| formula | case | theory | remark | ¹⁷O QCC (C_Q) [MHz] |
|---|---|---|---|---|
| a-In–Ga–Zn–O with cation ratio In:Ga:Zn = 5:1:6 | O atom (bonded to 2 In, 1 Ga and 1 Zn; 3.35 Å from the defect) at an O vacancy (charge 0; the missing O was bonded to 1 In, 1 Ga and 1 Zn; nearest metals Zn at 1.5 Å, Ga at 1.7 Å, In at 2.7 Å, Zn at 3.2 Å and Zn at 3.4 Å) | HSE06 on r2SCAN geometries | such values missed their lab check; a learned potential made the glass; it may ionize in a larger cell | 2.07 |
| a-In–Ga–Zn–O with cation ratio In:Ga:Zn = 1:2:1 | O atom (bonded to 1 In, 1 Ga and 1 Zn at 1.79 to 2.11 Å), non-defective cell, melt-quench realization 4 | HSE06 on r2SCAN geometries | such values missed their lab check; a learned potential made the glass | 4.99 |